First-principles data

| formula | case | method | remark | H-Si distance at the transition state (a bond that the reaction forms) [Å] | Si-H distance at the transition state (a bond that the reaction breaks) [Å] | lower bound on the transition state's imaginary frequency [cm-1] |
|---|---|---|---|---|---|---|
| otherwise clean Si(001)-2×1, with one Ge atom just under the site | reaction SiH3* → SiH2* + H* (decomposition of an adsorbed fragment; the group's H moves to a surface Si atom that is three or more bonds from its site) at the two atoms of one dimer (Si-SiH3 and Si-H), 2.36 nm² cell | r2SCAN+rVV10 | a bare dimer is flat rather than buckled in some state; a structure isn't fully relaxed | 1.67 | 1.99 | 869 |
| otherwise clean Si (001)-2×1 surface with +3.0% in-plane lattice strain | reaction SiH3* → SiH2* + H* (decomposition of an adsorbed fragment; the group's H moves to a surface Si atom that is two bonds from its site) at the two atoms of one dimer (Si-SiH3 and Si-H), A = 2.51 nm² per surface cell | r2SCAN+rVV10 | a bare dimer is flat rather than buckled in some state; on this stretched face a flat dimer may be lower | 1.63 | 2.03 | 836 |